{"formula": "monoclinic HfO2", "case": "substitutional Ir on the Hf site (Ir_Hf), total magnetic moment 0 μB for q = -1 and 1 μB for q = -2", "xc": "HISS", "remark": "a lower electronic state was found; one charge is never the lowest (negative U); such values missed their lab check", "energy released on relaxing charge state -1 from the equilibrium geometry of charge state -2 to its own [eV]": 3.31}
{"formula": "the gas-phase reaction Al(CH2CHCH2)I2 → AlI + CH2CHCH2I", "xc": "transition-state theory on PBE0-D3(BJ) with Lindemann falloff", "remark": "the same calculation in ωB97M-V missed its lab check on main-group rates; the saddle lies below the separated products; a bond opens before this saddle, over an unknown barrier", "log₁₀ kub (s⁻¹), upper bound at T = 300 °C and p(N2) = 100 Pa": -8.2}
{"formula": "L12 Al3Lu", "case": "J ∥ [10-1] on (111), single crystal, Fuchs-Sondheimer-type diffuse surfaces with p = 0", "xc": "r²SCAN + a Boltzmann size-effect model", "remark": "not checked against measurements; its bulk resistivity comes from a calculation that missed its lab check", "ρ_film (5 nm, 295 K) [μΩ cm]": 15.4, "ρ_film (10 nm, 295 K) [μΩ cm]": 11.6, "ρ_film (20 nm, 295 K) [μΩ cm]": 9.32}
{"formula": "gaseous CoH2F", "case": "name: fluorodihydridocobalt", "xc": "r²SCAN-D4//ωB97X-D3(BJ)", "remark": "not checked against measurements; a ground state's spin is unsure; a species has a lower, rearranged form; a structure keeps a stray imaginary mode", "EA_adiab [eV]": 2.87}
{"formula": "N(CH3)2 adsorbed on Ni/Si-terminated NiSi(111)", "xc": "rev-vdW-DF2", "remark": "this method missed its lab check", "formation energy taking CH4(g), NH3(g) and H2(g) as reference states [eV]": 0.65}
{"formula": "sinoite (Si2N2O)", "case": "N-on-O antisite (N_O), charge +1, spin 1, about Cs symmetry, nucleus: N with 2 Si at 1.77 Å, part of the defect and with the most spin", "xc": "hybrid DFT (HSE06)", "remark": "HSE06, which gave the structure, may spread the hole too far", "p contribution to the site's PAW-sphere spin magnetisation [electrons]": 1.019}
{"formula": "3C-SiC", "sg": "F-43m", "case": "vacancy of C next to a vacancy of Si, 3C polytype, charge +1, spin 3/2, about C3v symmetry, nucleus: Si with 3 C at 1.86 to 1.87 Å, 3.78 Å from the atom with the most spin, mean of 3 alike", "xc": "PBEsol on HSE06 geometries", "remark": "a state with opposed spins is lower; not HSE06's ground state; the isotropic part lacks core polarization", "Fermi-contact hyperfine coupling a for silicon-29 [MHz]": -2.21, "axial spin-dipolar term b of the ²⁹Si A-tensor (A∥ = a_iso + 2b) [MHz]": -0.56}
{"formula": "gaseous Hnacnac", "case": "name: N,N'-dimethyl-2,4-pentanediimine (enamine)", "xc": "ωB97X-D3(BJ)", "zero-point energy correction [eV]": 5.580}